Computed values

Calculations on a polar orthorhombic Hf0.5Zr0.5O2(111) thin film (space group Pca2_1) with iridium (111) top and bottom electrodes shorted together (6 cation planes thick, ordered alloy, fcc Ir strained to fit the film, abrupt single-domain model, polarization counted from cubic fluorite, with 1/2 O removed for each outermost cation at its top interface, polarized toward the top interface, at the interface that the polarization points toward) with r2SCAN+rVV10 (remark: not checked against measurements) yield an interfacial Zr–Ir contact density (Zr in the film, Ir in the electrode) of 15.5 per nm², a minimum Zr(film)–Ir(electrode) interatomic distance d_min of 2.69 Å and a mean interfacial bond length between film Zr and electrode Ir of 3.07 Å.